Simulation summary

| Compound | Space group | System | Method | Remark | Result |
|---|---|---|---|---|---|
| Ag1 Co4 Nb1 | F-43m | neutral Ag vacancy (V<sub>Ag</sub>), 24-atom host supercell | PBEsol+DMFT | - | long-time d-shell moment in the paramagnet (maximum over sites) 0.561 μB; largest instantaneous d-shell magnetic moment 1.775 μB |
| Ga2 Mn1 Ni1 Rh4 | P4/mmm | - | PBEsol+DMFT | - | long-time d-shell moment in the paramagnet (maximum over sites) 3.840 μB; largest instantaneous d-shell magnetic moment 3.969 μB |
| Ti5MnRh4 | P4/mmm | (101) surface, 5.8 Å film | PBEsol+DMFT | - | long-time d-shell moment in the paramagnet (maximum over sites) 0.359 μB; largest instantaneous d-shell magnetic moment 1.974 μB; quasi-particle mass in units of the bare band mass 1.272 |
| K1 S8 V5 | C2/m | neutral vanadium vacancy (Vac<sub>V</sub>) (site 2 of 3), 28-atom host supercell | PBEsol+DMFT | - | long-time d-shell moment in the paramagnet (maximum over sites) 0.987 μB; largest instantaneous d-shell magnetic moment 2.006 μB |
| Co2 Sn1 Zr2 | - | (100) slab, thickness t ≈ 11 Å (ordered-cell indices) | PBEsol+DMFT | - | long-time d-shell moment in the paramagnet (maximum over sites) 0.268 μB; largest instantaneous d-shell magnetic moment 1.448 μB; quasi-particle mass in units of the bare band mass 1.260 |
| Fe5 Sn1(10-10) | P-3m1 | slab thickness = 10.6 Å | PBEsol+DMFT | - | long-time d-shell moment in the paramagnet (maximum over sites) 2.529 μB; largest instantaneous d-shell magnetic moment 2.743 μB |
| Co1 Ir1 | R3m | - | PBEsol+DMFT | not the ground state | long-time d-shell moment in the paramagnet (maximum over sites) 0.837 μB; largest instantaneous d-shell magnetic moment 1.650 μB |
| Co1 In1 Sc2 | P4/mmm | - | PBEsol+DMFT | - | long-time d-shell moment in the paramagnet (maximum over sites) 0.567 μB; largest instantaneous d-shell magnetic moment 1.505 μB; quasi-particle mass in units of the bare band mass 1.727 |
| NbPt6In | P4/mmm | W substituting for Nb, 1 in 4 | PBEsol+DMFT | - | long-time d-shell moment in the paramagnet (maximum over sites) 0.125 μB; largest instantaneous d-shell magnetic moment 1.693 μB |
| Mn6Ga5 | P63/mmc | - | PBEsol+DMFT | - | long-time d-shell moment in the paramagnet (maximum over sites) 3.020 μB; largest instantaneous d-shell magnetic moment 3.318 μB |
| TaRuCoGa | F-43m | - | PBEsol+DMFT | - | long-time d-shell moment in the paramagnet (maximum over sites) 0.577 μB; largest instantaneous d-shell magnetic moment 1.494 μB |
| Co1 Ge1 Mn1 Rh1 | F-43m | Pt incorporated on the Rh sublattice (Pt<sub>Rh</sub>), sublattice concentration 1/8 | PBEsol+DMFT | - | long-time d-shell moment in the paramagnet (maximum over sites) 3.642 μB; largest instantaneous d-shell magnetic moment 3.781 μB |
| C1 Ca1 N1 Ni1 | P4/nmm | - | PBEsol+DMFT | - | long-time d-shell moment in the paramagnet (maximum over sites) 0.016 μB; largest instantaneous d-shell magnetic moment 0.829 μB |
| Ga1 V2 | - | (110) slab, thickness: approx. 11 Å | PBEsol+DMFT | - | long-time d-shell moment in the paramagnet (maximum over sites) 1.044 μB; largest instantaneous d-shell magnetic moment 2.174 μB; quasi-particle mass in units of the bare band mass 1.868 |
| K1 Nb1 O3 | Pm | Hf incorporated on the K sublattice (Hf<sub>K</sub>), sublattice concentration 1/6 | PBEsol+DMFT | - | long-time d-shell moment in the paramagnet (maximum over sites) 0.160 μB; largest instantaneous d-shell magnetic moment 1.423 μB |
| Fe1 O3 Rb3 | C2/m | - | PBEsol+DMFT | - | long-time d-shell moment in the paramagnet (maximum over sites) 4.643 μB; largest instantaneous d-shell magnetic moment 4.677 μB |